Computed values

## monoclinic Mo2 Na1 O13 P3 [P2_1/c]
r2SCAN+U results
mean Bader basin volume (Na): 9.2 Å³
mean Bader basin volume (Mo): 9.8 Å³
mean Bader basin volume (P): 2.8 Å³
mean Bader basin volume (O): 16.1 Å³

## rhombohedral Pd4 Sc3 Zr1 [R-3m]
r²SCAN results
electrons per atom (filled shells, Sc 3d): 1.7
band centre from the Fermi level (filled shells, Sc 3d): -2.44 eV
electrons per atom (filled shells, Zr 4d): 3.0
band centre from the Fermi level (filled shells, Zr 4d): -2.65 eV
electrons per atom (filled shells, Pd 4d): 9.3
band centre from the Fermi level (filled shells, Pd 4d): -3.77 eV

## Sc2CuAu [Fm-3m]
r²SCAN results
bulk modulus: 108 GPa

## tetragonal Bi4 Ca8 H2 O1 [I4/mmm]
r2SCAN+rVV10 shifted to the HSE06 gap results
calculated onset above band gap: 0.53 eV
onset of direct absorption at 10 per μm: 2.35 eV
direct absorption at 589 nm: 6.6 per μm
efficiency of an ideal solar cell 0.5 μm thick by direct absorption: 18.7 %